DFT results

formula & symmetry & case & method & remark & result \\
\hline
ordered Sc$_{0.6}$In$_{0.4}$N & No. 12 & - & PET-OMAD-S (machine-learned potential) & - & ΔE$_f$ -1.16 eV atom⁻¹ \\
Ge2 N2 O1(010) surface & No. 36 & 11.6 Å thick & DFT-LDA & - & CBM depth below vacuum 4.89 eV \\
Au3 Cu1 Sn4 & No. 164 & - & PET-MAD-S 1.6 (machine-learned potential) & - & Hill-averaged shear modulus G$_H$ 21.98 GPa; Hill Young's modulus E$_H$ 60.42 GPa; ω$_{max}$(Γ) of the simulation cell 206.1 cm⁻¹; Hill-averaged Poisson ratio 0.374; speed of sound (longitudinal, polycrystalline) 3.195 km s⁻¹; polycrystalline shear wave velocity 1.432 km s⁻¹ \\
As1 Ga1 In1 N1 & No. 25 & - & SevenNet-0 (machine-learned potential) & - & mean atomic volume 19.7 Å³ per atom \\
ZrTi3VN5 & I4mm & - & r²SCAN & doubtful: it includes the strain energy of another functional's geometry & ΔE$_f$ -1.76 eV atom⁻¹ \\
Br1 In1 O1 & No. 59 & 2D form, 2-layer & rev-vdW-DF2 & - & ionization energy 7.27 eV \\
Gd1 Si1 Zn1(11-20) surface & No. 187 & 8.2 Å thick & GGA-PBEsol & - & workfunction 4.01 eV \\
C1 Si9(11-20) surface & No. 160 & 5.5 Å thick & PET-MAD-S 1.6 (machine-learned potential) & - & γ$_{surf}$ 1.27 J m⁻² \\
Ca1 Sn1(010) surface & No. 63 & 11.3 Å thick & PET-OMat-S (machine-learned potential) & - & γ$_{surf}$ 0.38 J m⁻² \\
InAlN2 & P3m1 & (11-20) surface, 6.7 Å film & DFT-LDA & - & ionization energy 5.64 eV \\
corundum-type Ti$_2$O$_3$(0001) surface & No. 167 & 6.9 Å thick & GGA-PBEsol & - & N(E) within ~0.2 eV of E$_F$ 1.219 states/eV per atom \\
B2 NiMn & Pm-3m & (110) surface, 6.2 Å film & GGA-PBEsol & - & net magnetization 2.21 μB/atom \\
Cu1 O2 Sn1 & No. 99 & 2D form, 3-layer & PBE+D3(BJ) & - & mean nearest-neighbor separation 2.025 angstrom; thickness t measured between outermost atomic centres 10.20 angstrom; mean interlayer spacing ⟨d⟩ 4.328 angstrom \\
NbMoW2Te8 & Pm & - & PET-MAD-S 1.6 (machine-learned potential) & doubtful: it includes the strain energy of another functional's geometry & ΔE$_{mix}$ vs. Pm NbW$_3$Te$_8$ and Pm NbMo$_3$Te$_8$ 1.467 meV per atom \\
Mo1 S3 Se1 Ta1 & - & 2D form & r²SCAN & doubtful & workfunction 6.05 eV \\
C1 Ta2(001) surface & No. 227 & 6.6 Å thick & GGA-PBE & - & N(E) within ~0.2 eV of E$_F$ 0.689 states/eV per atom \\
Al2 In1 N4 Sc1(11-20) surface & No. 156 & 8.3 Å thick & r2SCAN+D3(BJ) & - & CBM depth below vacuum 3.15 eV \\
ordered Na$_2$S$_{0.5}$Se$_{0.5}$(101) surface & No. 123 & 11.5 Å thick & HSE06@PBE & - & theoretical band gap E$_g$ 3.11 eV \\
Rb2LiFeF6 & P-3m1 & (11-20) surface, 6.1 Å film & GGA-PBEsol & - & net magnetization 0.50 μB/atom \\
β-Si3N4 & P63/m & S substituting for N (site 1 of 2), 1 in 24 & GGA-PBEsol & - & substitutional energy 5.56 eV \\
ordered Ga$_{0.4}$Al$_{0.6}$Sb(100) surface & No. 5 & 14.6 Å thick & r2SCAN+rVV10 & - & ionization energy 4.63 eV \\
ordered AlTe$_{0.5}$Se$_{0.5}$ & No. 160 & - & PBE+D3(BJ) & - & a-axis length 3.901 angstrom; length of lattice vector c 49.74 angstrom; volumetric mass density 3.960 g/cm³; mean nearest-neighbor separation 2.547 angstrom; mean interlayer spacing ⟨d⟩ 8.290 angstrom \\
Pb4C3Ge & P3m1 & (11-20) surface, 9.8 Å film & r²SCAN & - & γ$_{surf}$ 0.64 J m⁻² \\
HfTiSe2Te2 & Pm & sheet, 1 layer & rev-vdW-DF2 & doubtful & workfunction 5.10 eV \\